{"formula": "Re-Al compound ReAl2", "sg": "P6222, No. 180", "case": "no spin", "xc": "DFT (r2SCAN)", "mass density [g/cm³]": 9.29, "cohesive energy (E_coh) [eV atom⁻¹]": 5.24, "electronic density of states at the Fermi level N(E_F) [per eV per atom]": 0.518}
{"formula": "Pd-Al compound Pd2Al", "sg": "Pnma, No. 62", "xc": "DFT (r2SCAN)", "α_sol (flat surface) [%]": 35, "localised surface plasmon Q factor (−ε_1/ε_2) for 633 nm light": 0.55, "reflectivity R(λ = 633 nm) [%]": 64, "daylight transmittance at a film thickness of 10 nm [%]": 30, "polarization contrast in reflectance at 633 nm [points]": 7, "second-largest principal plasma energy ħω_p as a fraction of the largest": 0.89}
{"formula": "NaNbTeS", "sg": "P-3m1, No. 164", "xc": "DFT (r2SCAN)", "mass density [g/cm³]": 5.34, "cohesive energy (E_coh) [eV atom⁻¹]": 4.21}
{"formula": "YRu2Ge2 (yttrium ruthenium germanide)", "sg": "I4/mmm, No. 139", "xc": "DFT (r2SCAN)", "net magnetic moment μ [μ_B/atom]": 0.0}